Computed values

MoO2Br2* + H* → MoO2Br* + HBr* on Mo(321) by optB88-vdW//rev-vdW-DF2 (remark: this method puts whole depositions too far uphill) => reaction energy at infinite separation of the adsorbed species 2.15 eV
self-trapped hole center in the peroxide configuration (q = +2) in a low-density (4.75 g/cm³) a-InGaZnO4 model, on atoms within a few Å of an O site at the top of the valence band, originally bonded to Ga at 1.85 Å, Zn at 1.99 Å, In at 2.07 Å by DD-PBE0 (remark: a learned potential made the glass; not checked against measurements, and a related check on crystals missed; one site in one model) => Ec − ε(+2/0) 2.53 eV, ε(+2/0) − Ev 1.25 eV
the gas-phase dissociation La(vinyl)Cl2 → LaCl2 + C2H3 by PBE0-D3(BJ)//ωB97X-D3(BJ) (remark: not checked against measurements) => BDE(0 K) 3.32 eV
gallium(III) nitride (GaN) (#186), wurtzite structure, in shear on (10-10) along [-12-10], other stresses relaxed by r2SCAN meta-GGA => elastic strain energy per atom at a shear strain of 1.4% 0.8 meV atom⁻¹, elastic strain energy per atom at a shear strain of 3.5% 4.9 meV atom⁻¹, elastic strain energy per atom at a shear strain of 7% 19.6 meV atom⁻¹, elastic strain energy per atom at a shear strain of 10.5% 43.7 meV atom⁻¹, elastic strain energy per atom at a shear strain of 14% 76.0 meV atom⁻¹, elastic strain energy per atom at a shear strain of 17.5% 115.7 meV atom⁻¹
amorphous SiO2 of ordinary density, built by bond switching, one H2 molecule, at one cell's bottleneck, centred 2.37 Å from the nearest atom of the undisturbed glass, closest contact H to O 2.23 Å by PBE0-D3(BJ) on r²SCAN+rVV10 geometries (remark: the same calculation in r2SCAN+rVV10 missed its lab check on average over such films; the glass is a bond-switching model; what the saddle joins is unconfirmed) => activation energy for permeation, from the gas phase to the top of the easiest path through the glass 0.12 eV, percolation barrier for diffusion through the glass, measured from the deepest site 0.27 eV
gas-phase ion-pair dissociation e⁻ + CClBrI → CClBr⁺ + I⁻ + e⁻ by ωB97M-V//ωB97X-D3(BJ) (remark: not checked against measurements) => thermochemical reaction threshold ΔE(0 K) 7.62 eV
F impurity diffusion in bulk bcc-W by DFT (PBEsol) (remark: the same calculation in r2SCAN missed its lab check) => activation enthalpy of diffusion, including any defect formation enthalpy 1.04 eV
β-Si3N4(0001) (6.0 NH2/nm², 6.0 NH/nm²) after F substitution of 2.0 NH2/nm², 1.50 nm² cell by rev-vdW-DF2//r²SCAN+rVV10 => vacuum level shift relative to the unmodified surface, referenced to the electrostatic potential deep in the slab 0.54 eV
AlCpCl2 adsorbed on Al-terminated Al3Ta(110) by detailed balance with unit sticking on optB88-vdW//rev-vdW-DF2 (remark: the same calculation in rev-vdW-DF2 missed its lab check on binding energies) => log10 of the thermal desorption rate constant k_des in s⁻¹ at 200 °C -7.6, log10 of the thermal desorption rate constant k_des in s⁻¹ at 300 °C -3.2, log10 of the thermal desorption rate constant k_des in s⁻¹ at 400 °C -0.2
clean (0001) surface of ruthenium, triethylaluminium adsorbed, 1.01 nm² cell, gas at 10 Pa by transition-state theory on optB88-vdW//r²SCAN+rVV10 (remark: not checked against measurements) => log10(equilibrium coverage) of the molecularly adsorbed species at 250 °C, as a fraction of sites and with reactions neglected 0.0
4H-SiC (P63mc), interstitial Fe, net spin 2 μB at charge 0 and 1 μB at charge -1 by HSE06 hybrid DFT (remark: such values missed their lab check) => emission bandwidth at 0 K for hole capture by a center of charge -1 0.34 eV
layered hexagonal phase of Al0.75Sc0.25N with an yttrium cation fraction of 16.7%, constrained to stay flat, clamped to the wurtzite phase's (0001) plane at -2% biaxial strain, one quasi-random Al28Sc12Y8N48 cell by DFT-LDA (remark: the same calculation in HSE06 missed its lab check) => calculated Eg (counting any defect levels) 1.13 eV